DFT results

bare RuO2(110), ordered monolayer of the carboxylic acid C5H10O2 (R-COOH → RCOO* + H*, R = butyl, H* on a surface anion), 5.1 molecules per nm², 2 per cell by rev-vdW-DF2 (remark: this kind of calculation missed its lab check; r2SCAN+rVV10's magnetism here may be an artefact; not every molecule is bonded to the surface; protons moved, so the layer isn't quite the equation's product; without spin, though the layer may be magnetic) => monolayer height, measured from the uncoated surface's highest atom to the molecules' highest atom with H omitted 6.8 Å